First-principles data

When the elementary step AlH3F* + * → AlH3* + F* on Ru(0001) is calculated with r²SCAN+rVV10//rev-vdW-DF2 (remark: this method puts whole depositions too far uphill), the reaction energy relative to isolated adsorbed species, without coadsorbate interactions is 1.95 eV. We ran rev-vdW-DF2 on the elementary step Al(CH3)I* + * → Al(CH3)* + I* on Mo(111) (remark: this method puts whole depositions too far uphill) and found that its reaction energy relative to isolated adsorbed species, without coadsorbate interactions is -0.57 eV.